Relaxed structures from a DFT study of an N vacancy near the interface of Al2SiO5 on GaN(0001)

They can include metastable forms and reference structures, such as a clean host or a free molecule. Learned potentials proposed many of the starting structures, and made any amorphous part.

A periodic cell (Al60Ga150H8N149O152Si30, net moment 1 μB), relaxed in HSE06:
549
Lattice="11.037 11.47 0 -11.92 11.47 0 0.5053 -0.5656 23.5528" pbc="T T T"
N 3.138 12.4 0.038
N 0.451 1.678 0.066
N 2.683 3.96 0.112
N -3.415 5.561 0.074
N -1.201 7.859 0.068
N -4.25 8.61 0.055
N 7.234 8.608 0.069
N 0.988 10.143 0.051
N -10.498 10.154 0.07
N -2.107 10.88 0.084
N 9.383 10.881 0.104
N -8.354 12.408 0.063
N 0.019 13.14 0.068
N 2.244 15.44 0.098
N -3.854 17.028 0.094
N -1.645 19.324 0.086
Ga 3.631 7.54 0.544
Ga -3.471 12.203 0.499
Ga 8.011 12.201 0.493
Ga -6.55 12.97 0.507
Ga 4.936 12.968 0.496
Ga 7.117 15.21 0.534
Ga 3.187 19.011 0.544
Ga -0.818 3.026 0.611
Ga 1.412 5.305 0.636
Ga -1.617 6.02 0.608
Ga -4.795 6.83 0.628
Ga -5.637 9.839 0.569
Ga 5.843 9.838 0.571
Ga -8.669 10.563 0.608
Ga 2.812 10.561 0.6
Ga -4.356 15.207 0.555
Ga -7.424 15.986 0.599
Ga 4.057 15.99 0.583
Ga 0.97 16.777 0.64
Ga -2.055 17.484 0.629
Ga -5.234 18.298 0.642
Ga 0.581 8.338 0.662
Ga -2.55 9.09 0.726
Ga -0.34 11.386 0.723
Ga -9.709 13.669 0.729
Ga 1.794 13.668 0.697
Ga -1.243 14.479 0.653
Ga 0.137 19.813 0.672
Ga -2.988 20.564 0.746
Ga -11.815 11.41 0.757
N -0.849 3.037 2.534
N -3.905 3.753 2.502
N -7.869 7.566 2.539
N 3.613 7.563 2.541
N -5.637 9.886 2.534
N 5.844 9.883 2.536
N -3.459 12.166 2.483
N 8.026 12.162 2.479
N -6.54 12.919 2.488
N 4.952 12.917 2.479
N -4.331 15.214 2.524
N 1.423 5.298 2.587
N -1.67 6.063 2.562
N -4.767 6.817 2.583
N 0.559 8.336 2.594
N -2.539 9.11 2.641
N -8.724 10.62 2.566
N 2.755 10.619 2.561
N -0.35 11.382 2.639
N 1.846 13.665 2.62
N -1.237 14.454 2.599
N -7.429 15.963 2.573
N 4.057 15.973 2.554
N 0.978 16.773 2.59
N -2.101 17.517 2.585
N -5.204 18.284 2.599
N 0.115 19.818 2.603
N -11.819 11.431 2.686
N -9.679 13.658 2.666
N -2.97 20.589 2.663
Ga 8.439 13.951 3.15
Ga 2.729 3.987 3.22
Ga -0.352 4.794 3.192
Ga -3.444 5.532 3.172
Ga -6.541 6.291 3.172
Ga 4.937 6.286 3.181
Ga 1.881 7.064 3.235
Ga -1.211 7.828 3.231
Ga -4.328 8.598 3.205
Ga 7.156 8.6 3.216
Ga -7.401 9.342 3.183
Ga 4.078 9.34 3.181
Ga -10.477 10.133 3.249
Ga 1.001 10.118 3.238
Ga -2.135 10.905 3.226
Ga 9.36 10.921 3.25
Ga -5.214 11.662 3.174
Ga 6.273 11.66 3.17
Ga -8.293 12.397 3.207
Ga 3.201 12.396 3.197
Ga -3.017 13.942 3.179
Ga -6.096 14.699 3.171
Ga 5.379 14.703 3.158
Ga 2.301 15.471 3.197
Ga -0.783 16.241 3.22
Ga -3.88 16.998 3.191
Ga 1.437 18.54 3.24
Ga -1.648 19.295 3.244
Ga 0.435 1.793 3.326
Ga 0.082 13.174 3.253
N -2.571 2.462 5.106
N -0.336 4.773 5.137
N -3.433 5.525 5.131
N -6.53 6.284 5.131
N 4.939 6.271 5.141
N -7.393 9.338 5.147
N 4.078 9.344 5.145
N -5.193 11.648 5.135
N 6.294 11.648 5.132
N -2.997 13.934 5.135
N -6.089 14.694 5.13
N 5.392 14.697 5.118
N -3.873 16.993 5.148
N 2.704 3.913 5.181
N 1.873 7.048 5.18
N -1.209 7.829 5.176
N -4.317 8.591 5.157
N 7.175 8.601 5.168
N -10.463 10.098 5.19
N 0.993 10.116 5.185
N -2.111 10.891 5.171
N 9.44 10.933 5.198
N -8.266 12.374 5.16
N 3.196 12.396 5.155
N 0.098 13.163 5.197
N 2.302 15.454 5.155
N -0.778 16.229 5.165
N 1.432 18.525 5.185
N -1.647 19.3 5.189
Ga -0.752 2.938 5.641
Ga -3.881 3.739 5.756
Ga 4.49 4.481 5.778
Ga 1.43 5.251 5.79
Ga -1.666 6.035 5.767
Ga -4.77 6.798 5.761
Ga 6.708 6.798 5.769
Ga -7.83 7.559 5.798
Ga 3.645 7.56 5.797
Ga 0.56 8.333 5.822
Ga -2.55 9.099 5.793
Ga 8.952 9.121 5.803
Ga -5.641 9.862 5.79
Ga 5.836 9.865 5.79
Ga -8.703 10.599 5.829
Ga 2.761 10.614 5.817
Ga -0.343 11.376 5.828
Ga -3.433 12.159 5.795
Ga 8.061 12.161 5.79
Ga -6.517 12.92 5.785
Ga 4.96 12.921 5.773
Ga 1.874 13.674 5.809
Ga -1.233 14.446 5.788
Ga -4.325 15.206 5.77
Ga 4.07 15.974 5.768
Ga 0.992 16.735 5.796
Ga -2.103 17.507 5.781
Ga 0.12 19.8 5.835
Ga 0.213 -0.048 5.879
Ga 2.275 2.091 5.859
N -0.748 2.941 7.641
N -3.868 3.725 7.707
N 4.506 4.504 7.728
N 1.442 5.267 7.735
N -1.642 6.026 7.708
N -4.77 6.792 7.713
N 6.706 6.794 7.719
N -7.828 7.555 7.744
N 3.647 7.558 7.742
N -2.543 9.088 7.746
N -5.646 9.863 7.745
N 5.829 9.866 7.742
N 8.061 12.149 7.738
N -3.419 12.153 7.744
N -6.531 12.924 7.732
N 4.946 12.926 7.72
N -1.221 14.443 7.738
N -4.318 15.198 7.723
N 4.068 15.973 7.721
N 0.998 16.737 7.743
N -2.086 17.505 7.723
N 0.097 -0.116 7.838
N 2.322 2.195 7.823
N 0.571 8.352 7.774
N 8.935 9.09 7.753
N -8.72 10.604 7.795
N 2.751 10.61 7.782
N -0.349 11.37 7.792
N 1.868 13.668 7.778
N 0.133 19.819 7.787
Ga -2.517 2.467 8.332
Ga -0.32 4.731 8.314
Ga -3.423 5.526 8.295
Ga -5.196 11.659 8.347
Ga 6.28 11.663 8.339
Ga -3.867 17 8.307
Ga 0.534 1.685 8.396
Ga 2.758 4.003 8.395
Ga -6.528 6.272 8.395
Ga 4.947 6.276 8.396
Ga 1.89 7.051 8.381
Ga -1.199 7.814 8.352
Ga -4.318 8.573 8.357
Ga 7.157 8.576 8.357
Ga -7.399 9.316 8.431
Ga 4.073 9.323 8.423
Ga -2.125 10.862 8.421
Ga 9.35 10.86 8.429
Ga -8.263 12.376 8.428
Ga 3.204 12.387 8.404
Ga 0.085 13.162 8.389
Ga -2.981 13.94 8.374
Ga -6.095 14.712 8.366
Ga 5.389 14.71 8.353
Ga 2.317 15.467 8.387
Ga -0.765 16.225 8.356
Ga 1.454 18.518 8.39
Ga -1.641 19.29 8.366
Ga -10.473 10.121 8.491
Ga 0.994 10.132 8.465
N -3.401 5.539 10.219
N -3.843 17.011 10.233
N -2.514 2.487 10.302
N -0.308 4.737 10.274
N 1.896 7.047 10.313
N -1.167 7.802 10.288
N -4.33 8.56 10.297
N 7.144 8.563 10.297
N -5.203 11.691 10.27
N 6.274 11.693 10.262
N -2.967 13.957 10.334
N -6.102 14.73 10.312
N 5.381 14.728 10.3
N -0.748 16.219 10.306
N 1.459 18.515 10.322
N -1.607 19.276 10.303
N 0.508 1.688 10.358
N 2.744 4.001 10.363
N 4.942 6.252 10.355
N -7.4 9.288 10.384
N 4.073 9.292 10.376
N -2.165 10.853 10.399
N 9.311 10.851 10.409
N -8.272 12.375 10.394
N 3.203 12.38 10.374
N 0.066 13.158 10.353
N 2.304 15.467 10.356
N 4.504 17.719 10.354
N -10.491 10.161 10.5
N 0.981 10.165 10.479
Ga -3.869 3.784 10.833
Ga -1.64 6.026 10.826
Ga -2.086 17.502 10.849
Ga 2.294 2.199 10.883
Ga 1.429 5.293 10.945
Ga -4.753 6.768 10.877
Ga 6.721 6.772 10.884
Ga 0.583 8.317 10.935
Ga -5.626 9.876 10.898
Ga 5.847 9.88 10.892
Ga 8.003 12.187 10.947
Ga -6.507 12.931 10.944
Ga 4.967 12.932 10.932
Ga 1.851 13.667 10.88
Ga -4.318 15.258 10.854
Ga 0.146 19.782 10.949
Ga -0.772 3 10.97
Ga 4.501 4.502 11.043
Ga -2.561 9.01 10.991
Ga 8.91 9.011 11
Ga -0.43 11.403 11.041
Ga 11.049 11.402 11.044
Ga -3.475 12.181 10.96
Ga -1.215 14.471 10.973
Ga 4.064 15.967 11.036
Ga 0.995 16.761 10.956
Ga -7.834 7.51 11.108
Ga 3.638 7.514 11.102
Ga -8.654 10.581 11.123
Ga 2.818 10.587 11.106
H -2.442 8.657 12.478
H -2.908 20.103 12.482
O -5.466 10.341 12.608
O 6.004 10.345 12.603
O 2.237 2.089 12.746
O -3.895 3.825 12.683
O -1.68 5.666 12.673
O -4.626 6.4 12.664
O 0.955 8.184 12.746
O 1.795 13.556 12.741
O -4.342 15.295 12.702
O -2.124 17.135 12.693
O -5.071 17.87 12.67
O 1.177 5.453 12.847
O -3.571 12.555 12.829
O 7.907 12.563 12.815
O -6.459 13.29 12.803
O 5.017 13.293 12.791
O 0.529 19.643 12.758
O -0.39 0.38 12.895
O -0.37 3.159 12.874
O 4.162 4.157 12.916
O 3.558 7.067 12.878
O -8.176 10.437 12.89
O 3.292 10.452 12.877
O -0.832 11.846 12.894
O -0.811 14.625 12.879
O 3.718 15.627 12.909
O 0.741 16.919 12.856
O 3.123 18.53 12.884
Al -4.803 13.732 13.419
Al 6.674 13.737 13.406
Al 0.619 1.779 13.51
Al -0.343 4.832 13.481
Al -3.275 5.427 13.483
Al 0.178 13.245 13.51
Al -0.78 16.298 13.485
Al -3.722 16.898 13.498
Al -8.052 13.709 13.602
Al 3.426 13.71 13.596
Al 2.151 6.645 13.779
Al 1.707 18.122 13.781
Al -2.412 11.656 13.878
Al 9.063 11.663 13.87
O -3.331 10.093 14
O 8.145 10.1 13.99
Si -5.016 10.074 14.091
Si 6.46 10.079 14.084
Si 0.556 8.815 14.177
Si 0.116 20.283 14.184
Al -5.113 7.036 14.267
Al 6.363 7.041 14.271
Si 4.28 4.763 14.443
O 1.341 10.194 14.447
Si -8.606 10.796 14.382
Si 2.87 10.8 14.374
Si 3.835 16.236 14.437
O -0.978 8.878 14.475
O -10.137 10.192 14.451
O -1.422 20.354 14.46
O -3.34 7.032 14.598
O -5.518 8.641 14.611
O 5.958 8.648 14.608
O -8.463 12.365 14.645
O 3.018 12.368 14.643
O -3.785 18.507 14.604
O 5.558 5.604 14.833
Al -2.64 8.632 14.838
Al 8.838 8.638 14.829
O 5.118 17.07 14.826
O -2.699 4.483 14.855
O -3.16 15.957 14.876
O 2.952 5.506 15.094
O 1.161 7.533 15.066
O -4.796 13.869 15.092
O 6.678 13.879 15.079
O -7.822 14.721 15.134
O 3.653 14.722 15.126
O 2.51 16.978 15.095
O 0.713 19.001 15.076
O 0.784 1.72 15.183
O -5.433 11.175 15.163
O 6.047 11.181 15.156
O 0.344 13.186 15.182
O -0.279 5.256 15.257
O -0.725 16.718 15.261
O 9.275 12.234 15.448
O -2.199 12.227 15.457
O -7.917 10.285 15.84
O 3.562 10.287 15.832
Si -1.706 4.766 16.02
Si -2.151 16.231 16.027
Al 0.109 6.763 16.425
O -2.868 9.232 16.407
O 8.617 9.242 16.397
Al -0.339 18.228 16.433
Al 1.087 0.848 16.576
Al -6.298 11.092 16.648
Al 5.181 11.093 16.64
Al 0.645 12.319 16.579
Si -5.233 13.908 16.586
Si 6.246 13.911 16.575
Al -8.264 13.87 16.743
Al 3.217 13.867 16.733
O -1.372 3.382 16.849
O -6.596 12.987 16.84
O 4.884 12.988 16.832
O -1.779 6.119 16.947
O -10.693 10.601 16.886
O 0.788 10.602 16.884
O -1.817 14.845 16.854
O 1.763 3.518 16.966
Al 2.776 5.041 16.961
Al -2.424 12.822 17.006
Al 9.055 12.819 17.002
O 1.315 14.988 16.966
Al 2.33 16.509 16.959
O -2.214 17.585 16.956
O -5.319 15.355 17.235
O 6.161 15.357 17.226
O -9.21 12.463 17.303
O 2.27 12.463 17.3
O 1.471 6.19 17.414
O -0.302 8.168 17.38
Al -8.811 10.646 17.387
Al 2.669 10.646 17.381
O 1.025 17.656 17.419
O -0.747 19.638 17.381
O -4.131 13.087 17.544
O 7.348 13.088 17.533
Al 0.227 3.252 17.693
O 4.006 3.885 17.744
O 3.897 6.609 17.697
O -4.769 6.775 17.748
Al -0.217 14.721 17.7
O 3.563 15.354 17.735
O 3.449 18.08 17.697
O 6.714 6.772 17.75
Si -3.328 9.7 17.824
Si 8.154 9.701 17.816
O -4.937 10.136 17.769
O 6.544 10.135 17.76
O -0.171 1.397 17.872
O -0.612 12.866 17.878
Si 0.409 9.435 17.963
Si -0.035 20.904 17.965
Al -3.045 6.735 18.221
O -9.444 9.059 18.186
O 2.037 9.06 18.184
O -7.257 10.805 18.209
O 4.225 10.802 18.202
O -2.542 11.186 18.222
O 8.939 11.188 18.214
Al -3.483 18.204 18.226
Al 2.42 7.327 18.448
Si -6.162 6.897 18.528
Si 5.322 6.894 18.531
Al 1.973 18.795 18.451
Al -6.367 15.551 18.604
Al 5.109 15.553 18.594
O -3.024 8.444 18.809
O 8.46 8.446 18.8
O -0.164 4.103 19.154
Al -6.034 10.057 19.217
Al 5.45 10.056 19.212
O -0.222 10.203 19.199
Al -1.164 11.622 19.249
Al 10.316 11.622 19.244
O -0.609 15.574 19.157
O -0.664 21.672 19.202
O -2.642 5.317 19.267
O -6.511 8.305 19.273
O 4.976 8.303 19.275
O -3.083 16.788 19.275
Al -4.388 13.204 19.404
Al 7.088 13.203 19.394
O -2.323 2.551 19.469
O -2.764 14.023 19.478
O 5.372 5.583 19.56
O 5.741 14.285 19.64
O 4.925 17.053 19.553
Si -1.714 4.096 19.659
O -5.734 14.287 19.654
Si -2.155 15.566 19.668
O 6.663 11.546 19.973
O -4.827 11.552 19.981
O 2.077 6.962 20.052
O 1.62 18.438 20.055
O -0.794 0.907 20.892
O -1.237 12.376 20.9
O -6.138 10.021 21.079
O 5.348 10.021 21.076
O 1.413 2.576 21.323
O -1.351 3.825 21.286
O 2.323 4.731 21.329
O -2.092 7.311 21.314
O -10.182 11.103 21.323
O 1.299 11.105 21.317
O 7.205 13.453 21.34
O 0.967 14.048 21.328
O -1.791 15.296 21.296
O 1.872 16.206 21.328
O -2.534 18.774 21.325
O -5.137 7.495 21.361
O 6.347 7.494 21.37
O -8.569 9.039 21.398
O 2.921 9.045 21.38
O -3.456 9.847 21.356
O 8.031 9.841 21.359
O -4.267 13.453 21.357
O -7.32 14.096 21.434
O 4.152 14.096 21.417
Al -2.054 2.151 21.513
Al -5.829 5.877 21.514
Al 5.656 5.876 21.523
O 0.298 6.046 21.477
Si 2.407 6.363 21.504
O 4.044 6.685 21.518
Al -6.884 8.441 21.55
Al 4.603 8.44 21.545
O 0.228 8.66 21.462
Si -4.736 10.798 21.486
Si 6.752 10.794 21.481
Al -2.489 13.623 21.531
Si -5.689 14.41 21.528
Si 5.783 14.409 21.513
O -5.236 15.952 21.514
O 6.234 15.951 21.503
O -0.146 17.514 21.497
Si 1.955 17.838 21.506
O 3.594 18.156 21.513
O -0.222 20.131 21.483
Al 0.462 4.246 21.582
Al 0.017 15.713 21.601
Al -3.559 8.133 21.711
Al 7.924 8.131 21.725
Al 0.823 0.998 21.763
Al 3.041 3.209 21.818
Si -9.972 9.602 21.847
Si 1.516 9.6 21.83
Al 0.383 12.469 21.766
Al 2.597 14.687 21.806
Si -0.606 7.329 21.867
Si -1.051 18.796 21.885
H -2.95 5.012 22.608
H -1.597 10.236 22.62
H 9.917 10.231 22.641
H 3.588 11.836 22.573
H -7.913 11.855 22.599
H -3.387 16.477 22.628
N -4.755 11.133 23.258
N 6.73 11.129 23.254
N -2.031 1.936 23.408
N 2.31 6.531 23.38
N -2.46 13.41 23.432
N -5.615 14.165 23.433
N 5.859 14.164 23.416
N 1.864 18.004 23.384
N 0.207 4.193 23.51
N -6.016 5.721 23.538
N 5.465 5.716 23.549
N -6.857 8.747 23.51
N 4.625 8.745 23.507
N -0.238 15.65 23.534
